Relaxed structures from a DFT study of CO adsorbed on bare Ag(111)

They can include metastable forms and reference structures, such as a clean host or a free molecule. Learned potentials proposed many of the starting structures, and made any amorphous part.

A slab (Ag64CO), relaxed in r2SCAN+rVV10 with the first 32 atoms held:
66
Lattice="11.5303 0 0 -5.7651 9.9855 0 0 0 24" pbc="T T F"
Ag 0 1.664 5
Ag 2.883 1.664 5
Ag 5.765 1.664 5
Ag 8.648 1.664 5
Ag -1.441 4.161 5
Ag 1.441 4.161 5
Ag 4.324 4.161 5
Ag 7.206 4.161 5
Ag -2.883 6.657 5
Ag 0 6.657 5
Ag 2.883 6.657 5
Ag 5.765 6.657 5
Ag -4.324 9.153 5
Ag -1.441 9.153 5
Ag 1.441 9.153 5
Ag 4.324 9.153 5
Ag 1.441 0.832 7.354
Ag 4.324 0.832 7.354
Ag 7.206 0.832 7.354
Ag 10.089 0.832 7.354
Ag 0 3.329 7.354
Ag 2.883 3.329 7.354
Ag 5.765 3.329 7.354
Ag 8.648 3.329 7.354
Ag -1.441 5.825 7.354
Ag 1.441 5.825 7.354
Ag 4.324 5.825 7.354
Ag 7.206 5.825 7.354
Ag -2.883 8.321 7.354
Ag 0 8.321 7.354
Ag 2.883 8.321 7.354
Ag 5.765 8.321 7.354
Ag 2.854 0.013 9.681
Ag 5.739 0.014 9.69
Ag 8.622 0.015 9.691
Ag 11.503 0.011 9.682
Ag 1.412 2.524 9.709
Ag 4.297 2.512 9.686
Ag 7.181 2.512 9.69
Ag 10.063 2.511 9.688
Ag -0.014 5.001 9.709
Ag 2.844 5.004 9.709
Ag 5.74 5.011 9.681
Ag 8.62 5.01 9.681
Ag -1.47 7.505 9.681
Ag 1.416 7.505 9.688
Ag 4.3 7.507 9.683
Ag 7.178 7.505 9.687
Ag -0.045 1.66 12.018
Ag 2.866 1.658 12.014
Ag 5.74 1.679 12.031
Ag 8.612 1.679 12.036
Ag -1.5 4.174 12.015
Ag 4.321 4.178 12.014
Ag 7.176 4.179 12.032
Ag -2.917 6.677 12.026
Ag -0.041 6.701 12.015
Ag 2.863 6.698 12.018
Ag 5.738 6.677 12.031
Ag -4.355 9.167 12.031
Ag -1.473 9.17 12.032
Ag 1.411 9.177 12.036
Ag 4.294 9.171 12.037
Ag 1.412 4.178 12.075
C 1.409 4.174 14.209
O 1.408 4.171 15.342

A slab (Ag64CO), relaxed in r2SCAN+rVV10 with the first 32 atoms held:
66
Lattice="11.5303 0 0 -5.7651 9.9855 0 0 0 24" pbc="T T F"
Ag 0 1.664 5
Ag 2.883 1.664 5
Ag 5.765 1.664 5
Ag 8.648 1.664 5
Ag -1.441 4.161 5
Ag 1.441 4.161 5
Ag 4.324 4.161 5
Ag 7.206 4.161 5
Ag -2.883 6.657 5
Ag 0 6.657 5
Ag 2.883 6.657 5
Ag 5.765 6.657 5
Ag -4.324 9.153 5
Ag -1.441 9.153 5
Ag 1.441 9.153 5
Ag 4.324 9.153 5
Ag 1.441 0.832 7.354
Ag 4.324 0.832 7.354
Ag 7.206 0.832 7.354
Ag 10.089 0.832 7.354
Ag 0 3.329 7.354
Ag 2.883 3.329 7.354
Ag 5.765 3.329 7.354
Ag 8.648 3.329 7.354
Ag -1.441 5.825 7.354
Ag 1.441 5.825 7.354
Ag 4.324 5.825 7.354
Ag 7.206 5.825 7.354
Ag -2.883 8.321 7.354
Ag 0 8.321 7.354
Ag 2.883 8.321 7.354
Ag 5.765 8.321 7.354
Ag 2.865 0.006 9.7
Ag 5.727 0.008 9.707
Ag 8.619 0.021 9.684
Ag 11.501 0.017 9.68
Ag 1.415 2.509 9.688
Ag 4.302 2.515 9.691
Ag 7.179 2.512 9.688
Ag 10.057 2.511 9.684
Ag -0.028 5.002 9.687
Ag 2.859 5.007 9.693
Ag 5.738 5.003 9.691
Ag 8.621 5.022 9.707
Ag -1.465 7.503 9.683
Ag 1.419 7.509 9.687
Ag 4.3 7.505 9.688
Ag 7.193 7.501 9.7
Ag -0.038 1.689 12.029
Ag 2.854 1.687 12.031
Ag 5.741 1.689 12.043
Ag 8.616 1.683 12.035
Ag -1.467 4.169 12.032
Ag 1.422 4.166 12.034
Ag 4.297 4.176 12.041
Ag 7.173 4.169 12.043
Ag 0.016 6.648 12.006
Ag 2.868 6.671 12.034
Ag 5.731 6.67 12.031
Ag -4.396 9.195 12.014
Ag 1.421 9.172 12.032
Ag 4.283 9.174 12.029
Ag -2.928 6.637 12.067
Ag -1.446 9.203 12.067
C -2.215 7.936 13.784
O -2.229 7.944 14.929

A slab (Ag64CO), relaxed in rev-vdW-DF2 with the first 32 atoms held:
66
Lattice="11.6167 0 0 -5.8084 10.0604 0 0 0 24.18" pbc="T T F"
Ag 0 1.676 5.037
Ag 2.905 1.676 5.037
Ag 5.808 1.676 5.037
Ag 8.713 1.676 5.037
Ag -1.452 4.192 5.037
Ag 1.452 4.192 5.037
Ag 4.356 4.192 5.037
Ag 7.26 4.192 5.037
Ag -2.905 6.707 5.037
Ag 0 6.707 5.037
Ag 2.905 6.707 5.037
Ag 5.808 6.707 5.037
Ag -4.356 9.222 5.037
Ag -1.452 9.222 5.037
Ag 1.452 9.222 5.037
Ag 4.356 9.222 5.037
Ag 1.452 0.838 7.409
Ag 4.356 0.838 7.409
Ag 7.26 0.838 7.409
Ag 10.165 0.838 7.409
Ag 0 3.354 7.409
Ag 2.905 3.354 7.409
Ag 5.808 3.354 7.409
Ag 8.713 3.354 7.409
Ag -1.452 5.869 7.409
Ag 1.452 5.869 7.409
Ag 4.356 5.869 7.409
Ag 7.26 5.869 7.409
Ag -2.905 8.383 7.409
Ag 0 8.383 7.409
Ag 2.905 8.383 7.409
Ag 5.808 8.383 7.409
Ag 2.89 0.007 9.782
Ag 5.767 0.009 9.783
Ag 8.686 0.017 9.753
Ag 11.588 0.016 9.752
Ag 1.422 2.53 9.752
Ag 4.33 2.53 9.759
Ag 7.237 2.531 9.754
Ag 10.136 2.53 9.759
Ag -0.029 5.042 9.753
Ag 2.877 5.043 9.762
Ag 5.782 5.044 9.763
Ag 8.685 5.04 9.754
Ag -1.482 7.574 9.783
Ag 1.425 7.559 9.758
Ag 4.33 7.56 9.762
Ag 7.234 7.558 9.759
Ag -0.035 1.695 12.117
Ag 2.862 1.721 12.103
Ag 5.789 1.717 12.107
Ag 8.685 1.695 12.122
Ag -1.484 4.204 12.123
Ag 1.419 4.208 12.123
Ag 4.325 4.214 12.127
Ag 7.23 4.208 12.127
Ag -2.951 6.701 12.107
Ag -0.018 6.7 12.105
Ag 2.878 6.72 12.123
Ag 5.772 6.72 12.127
Ag -4.418 9.234 12.103
Ag 1.448 9.238 12.105
Ag 4.324 9.239 12.123
Ag -1.483 9.238 12.176
C -1.524 9.262 14.315
O -1.531 9.265 15.455

A slab (Ag64CO), relaxed in vdW-DF2 with the first 32 atoms held:
66
Lattice="12.2405 0 0 -6.1203 10.6006 0 0 0 25.4784" pbc="T T F"
Ag 0 1.767 5.308
Ag 3.061 1.767 5.308
Ag 6.12 1.767 5.308
Ag 9.181 1.767 5.308
Ag -1.53 4.417 5.308
Ag 1.53 4.417 5.308
Ag 4.59 4.417 5.308
Ag 7.65 4.417 5.308
Ag -3.061 7.067 5.308
Ag 0 7.067 5.308
Ag 3.061 7.067 5.308
Ag 6.12 7.067 5.308
Ag -4.59 9.717 5.308
Ag -1.53 9.717 5.308
Ag 1.53 9.717 5.308
Ag 4.59 9.717 5.308
Ag 1.53 0.883 7.807
Ag 4.59 0.883 7.807
Ag 7.65 0.883 7.807
Ag 10.71 0.883 7.807
Ag 0 3.534 7.807
Ag 3.061 3.534 7.807
Ag 6.12 3.534 7.807
Ag 9.181 3.534 7.807
Ag -1.53 6.184 7.807
Ag 1.53 6.184 7.807
Ag 4.59 6.184 7.807
Ag 7.65 6.184 7.807
Ag -3.061 8.834 7.807
Ag 0 8.834 7.807
Ag 3.061 8.834 7.807
Ag 6.12 8.834 7.807
Ag 3.054 0.004 10.294
Ag 6.109 0.003 10.297
Ag 9.173 0.006 10.288
Ag 12.231 0.006 10.288
Ag 1.52 2.655 10.288
Ag 4.583 2.657 10.287
Ag 7.643 2.655 10.289
Ag 10.702 2.655 10.292
Ag -0.009 5.304 10.288
Ag 3.052 5.305 10.291
Ag 6.112 5.305 10.292
Ag 9.172 5.304 10.289
Ag -1.538 7.958 10.297
Ag 1.523 7.955 10.289
Ag 4.582 7.955 10.292
Ag 7.641 7.954 10.288
Ag -0.005 1.77 12.8
Ag 3.054 1.775 12.79
Ag 6.117 1.774 12.795
Ag 9.176 1.77 12.8
Ag -1.535 4.419 12.8
Ag 1.526 4.419 12.8
Ag 4.585 4.42 12.802
Ag 7.646 4.42 12.8
Ag -3.068 7.067 12.795
Ag -0.002 7.065 12.791
Ag 3.056 7.069 12.801
Ag 6.115 7.07 12.802
Ag -4.6 9.719 12.79
Ag -1.537 9.722 12.82
Ag 1.531 9.72 12.791
Ag 4.586 9.72 12.8
C -1.762 9.866 15.989
O -2.549 10.364 16.639

A slab (Ag64CO), relaxed in RPBE with the first 32 atoms held:
66
Lattice="11.9096 0 0 -5.9548 10.314 0 0 0 24.7896" pbc="T T F"
Ag 0 1.719 5.165
Ag 2.978 1.719 5.165
Ag 5.955 1.719 5.165
Ag 8.932 1.719 5.165
Ag -1.488 4.298 5.165
Ag 1.488 4.298 5.165
Ag 4.466 4.298 5.165
Ag 7.443 4.298 5.165
Ag -2.978 6.876 5.165
Ag 0 6.876 5.165
Ag 2.978 6.876 5.165
Ag 5.955 6.876 5.165
Ag -4.466 9.454 5.165
Ag -1.488 9.454 5.165
Ag 1.488 9.454 5.165
Ag 4.466 9.454 5.165
Ag 1.488 0.859 7.596
Ag 4.466 0.859 7.596
Ag 7.443 0.859 7.596
Ag 10.421 0.859 7.596
Ag 0 3.439 7.596
Ag 2.978 3.439 7.596
Ag 5.955 3.439 7.596
Ag 8.932 3.439 7.596
Ag -1.488 6.017 7.596
Ag 1.488 6.017 7.596
Ag 4.466 6.017 7.596
Ag 7.443 6.017 7.596
Ag -2.978 8.595 7.596
Ag 0 8.595 7.596
Ag 2.978 8.595 7.596
Ag 5.955 8.595 7.596
Ag 2.969 0.005 10.034
Ag 5.911 0.008 10.033
Ag 8.908 0.019 9.99
Ag 11.882 0.018 9.991
Ag 1.46 2.593 9.991
Ag 4.442 2.595 9.998
Ag 7.421 2.595 9.992
Ag 10.393 2.594 9.998
Ag -0.029 5.168 9.99
Ag 2.951 5.171 10.001
Ag 5.929 5.171 10.003
Ag 8.906 5.168 9.992
Ag 1.464 7.75 9.996
Ag 7.417 7.748 9.998
Ag -1.518 7.77 10.033
Ag 4.441 7.751 10.001
Ag -0.034 1.738 12.413
Ag 8.908 1.738 12.418
Ag 2.936 1.767 12.397
Ag 5.939 1.765 12.399
Ag -1.518 4.309 12.418
Ag 1.459 4.313 12.418
Ag 4.437 4.321 12.423
Ag 7.415 4.314 12.422
Ag -3.025 6.866 12.4
Ag -0.011 6.862 12.394
Ag 2.955 6.889 12.419
Ag 5.919 6.889 12.423
Ag -4.529 9.466 12.397
Ag 1.495 9.471 12.394
Ag 4.438 9.473 12.418
Ag -1.516 9.47 12.506
C -1.482 9.451 14.704
O -1.441 9.426 15.849
